Simulation summary

| compound | space group | case | method | remark | result |
|---|---|---|---|---|---|
| Cr2 Pt1 Se2 Te4 | #156 | +3% biaxial strain in the (0001) plane | rev-vdW-DF2 | - | unit cell dimension a 3.963 Å; unit cell dimension c 16.14 Å; crystallographic density D_x 7.317 g/cm³; average nearest-neighbour interatomic distance 2.647 Å; shortest Te–neighbor distance in the first coordination shell 2.689 Å; maximum distance from Te to its first-shell neighbors 2.745 Å |
| Au1 Be1 | #221 | - | r2SCAN | without LO-TO splitting | highest optical phonon frequency at Γ 273 cm^-1 |
| ordered MoS0.5Se1.5 | #156 | - | MS2 | - | theoretical band gap E_g 0.76 eV |
| SnGeSeTe | R3m | -1.5% biaxial strain in the (0001) plane | PBEsol | - | volume per atom 25.9 A^3/atom |
| Ba2AlNbO6 | Fm-3m | - | PBEsol | - | hole conductivity effective mass (directional harmonic mean) 1.119 m₀; G_H 103.9 GPa; Hill-averaged Young's modulus 259.5 GPa; ν (Hill average) 0.249; aggregate compressional wave velocity V_P 6.938 km s⁻¹ |
| Fe2 Ni1 Pt1 | #25 | - | EAM (force field) | - | compression modulus 174 GPa |
| CaAuNiP2 | I-4m2 | - | BLYP | without LO-TO splitting | highest optical phonon frequency at Γ 354 cm^-1 |
| CuAlSe2 | R-3m | - | PBE | doubtful | hole conductivity effective mass (directional harmonic mean) 0.597 m₀ |
| ordered Hf0.5Zr0.5O2 | #115 | - | PET-OMat-S (machine-learned potential) | without LO-TO splitting | highest optical phonon frequency at Γ 640 cm^-1 |
| Tm2Fe3Ge3 | Amm2 | - | PBE | - | ΔH_f -0.22 eV atom⁻¹ |
| InGa3Se4 | P3m1 | - | PET-MAD-S 1.6+D3(BJ) (machine-learned potential) | - | G_H 18.35 GPa; Hill-averaged Young's modulus 46.12 GPa; elastic constant C11 90.19 GPa; elastic constant C12 26.24 GPa; elastic constant C13 11.44 GPa; elastic constant C33 37.38 GPa |
| Al2 O6 Sc1 Y1 | #164 | - | SevenNet-l3i5 (machine-learned potential) | - | lowest zone-centre optic mode frequency (negative when imaginary) 118.4 cm^-1 |
| Al1 B1 N1 P1 | #160 | +2% biaxial strain in the (0001) plane | LDA | - | mean high-frequency relative permittivity 7.226 |
| Mn3Ni3Sn2 | Pm | +2.4% uniaxial strain along [100], other dimensions held | MACE-MPA-0 (machine-learned potential) | - | total energy per atom referenced to zero strain 4.044 meV atom⁻¹; longitudinal stress in uniaxial tension (+) or compression (−) 3.584 GPa |
| Co1 Fe1 | #65 | -3% biaxial strain in the (001) plane, other dimensions held | PBEsol | - | average nearest-neighbour interatomic distance 2.365 Å; shortest Co–neighbor distance in the first coordination shell 2.365 Å; maximum distance from Co to its first-shell neighbors 2.396 Å |
| Nb3WMo3 | R3m | - | PET-OMAD-S (machine-learned potential) | - | volume per atom 16.7 A^3/atom |